1. LuAgZnP2 (P3m1), +1% uniaxial strain along [0001]: PBEsol cell length a 3.991 Å, c 6.594 Å, calculated density 7.489 g cm⁻³, mean nearest-neighbor separation 2.524 Å, smallest first-neighbour distance of silver 2.490 Å, longest Ag bond length in the first coordination shell 2.849 Å
2. rhombohedral CaLa2HfZn4 (R-3m, No. 166): PBEsol cell length a 5.028 Å, c 24.79 Å, calculated density 6.958 g cm⁻³, mean nearest-neighbor separation 2.972 Å, smallest first-neighbour distance of calcium 3.168 Å, longest Ca bond length in the first coordination shell 3.556 Å